DFT results

a-In–Ga–Zn–O with cation ratio In:Ga:Zn = 4:2:3, O atom (neighbours Zn at 1.89 Å (which has 4 O), Zn at 1.94 Å (4 O), In at 2.02 Å (6 O); 3.25 Å from the defect) at an O vacancy holding one H (charge -1; as H on metal; the missing O was bonded to 2 In and 1 Ga; nearest metals Ga at 1.7 Å, In at 2.1 Å, Zn at 2.7 Å, In at 3.4 Å and Zn at 3.5 Å) by LAK ΔSCF on r²SCAN geometries (remark: not checked against measurements; a learned potential made the glass; it may ionize in a larger cell; metals trap two of the electrons, and in HSE06 such forms are almost never as stable as charge +1; includes a lasting rearrangement of the glass; without the cell's charged background, about 0.2 eV higher per unit of positive charge) → O 1s XPS binding energy shift vs. the mean over O atoms in the defect-free film -1.28 eV
α-Al2O3 (R-3c), substitutional cobalt impurity at the aluminum site (CoAl), charge 0, atom: O with 3 Al at 1.86 to 1.98 Å and 1 Co at 1.93 Å, 1.9 Å from the defect by r²SCAN ΔSCF (remark: such values missed their lab check) → O 1s XPS chemical shift relative to the defect-free host 0.02 eV, initial-state component of the oxygen 1s XPS chemical shift, referenced to the defect-free host 0.46 eV, core-hole screening component of the oxygen 1s XPS chemical shift vs. the defect-free crystal -0.44 eV
a-In–Ga–Zn–O with cation ratio In:Ga:Zn = 2:2:1, O atom (of a hydroxyl; neighbours Zn at 2.00 Å (which has 4 O), In at 2.18 Å (6 O); H at 0.976 Å; 0.98 Å from the defect) at interstitial H (charge +1; as a hydroxyl; nearest metals Zn at 2.4 Å, Zn at 2.4 Å, In at 2.7 Å, In at 3.4 Å and Ga at 3.5 Å) by r²SCAN ΔSCF (remark: a learned potential made the glass; without the cell's charged background, about 0.2 eV higher per unit of positive charge) → O 1s XPS binding energy shift vs. the mean over O atoms in the defect-free film 1.23 eV
amorphous In-Ga oxide (In:Ga = 1:5), O atom (neighbours Ga at 1.85 Å (which has 5 O), In at 2.04 Å (6 O), In at 2.24 Å (6 O)), defect-free, quenched sample 2 by HSE06 ΔSCF on r²SCAN geometries (remark: not checked against measurements; a learned potential made the glass) → O 1s XPS binding energy shift vs. the mean over O atoms in the defect-free film -0.88 eV
a-In–Ga–Zn–O with cation ratio In:Ga:Zn = 2:1:2, O atom (neighbours In at 2.07 Å (which has 5 O), Zn at 2.08 Å (4 O), In at 2.17 Å (5 O); 2.79 Å from the defect) at an O vacancy holding one H (charge +1; as H on metal; the missing O was bonded to 3 In and 1 Ga; nearest metals Ga at 1.9 Å, In at 2.2 Å, In at 2.4 Å, In at 2.5 Å and Ga at 3.4 Å) by HSE06 ΔSCF on r²SCAN geometries (remark: not checked against measurements; a learned potential made the glass; without the cell's charged background, about 0.2 eV higher per unit of positive charge) → O 1s XPS binding energy shift vs. the mean over O atoms in the defect-free film -0.49 eV
amorphous HfO2 on amorphous Al2O3, O atom (bonded to 3 Hf at 2.03 to 2.19 Å; 4.9 Å from the defect's centre; 4.1 Å into the amorphous HfO2 from the interface) at an O vacancy (charge 0; 0.3 Å into the amorphous Al2O3 from the interface) in a stack by r²SCAN ΔSCF on HSE06 geometries (remark: atoms' shifts narrowly missed their lab check; one small model of the interface) → change in the same atom's O 1s binding energy on introducing the defect 0.01 eV
amorphous InGaZnO4 with a low mass density of 5.53 g cm⁻³, O atom (neighbours Ga at 1.98 Å (which has 4 O), Zn at 2.01 Å (4 O), In at 2.09 Å (5 O), Zn at 2.22 Å (5 O); 2.31 Å from the defect) at an O vacancy holding one H (charge -1; as H on metal; the missing O was bonded to 2 In and 1 Ga; nearest metals In at 1.4 Å, In at 2.1 Å, Ga at 2.7 Å, Ga at 3.2 Å and Zn at 3.2 Å) by LAK ΔSCF on r²SCAN geometries (remark: not checked against measurements; a learned potential made the glass; it may ionize in a larger cell; metals trap two of the electrons, and in HSE06 such forms are almost never as stable as charge +1; without the cell's charged background, about 0.2 eV higher per unit of positive charge) → O 1s XPS binding energy shift vs. the mean over O atoms in the defect-free film -0.62 eV
ordered Hf0.5Zr0.5O2 (Pc), substitutional tungsten impurity at the hafnium site (WHf), polar orthorhombic phase, Hf and Zr in alternate (001) planes, charge +2, atom: O with 1 W at 1.84 Å, 1 Hf at 2.32 Å and 1 Zr at 2.39 Å, 1.8 Å from the defect by PBEsol ΔSCF on r²SCAN geometries (remark: such values missed their lab check) → O 1s core-level shift relative to the same site in the perfect crystal 1.19 eV, O 1s core-level shift with respect to the site-averaged pristine bulk value 0.96 eV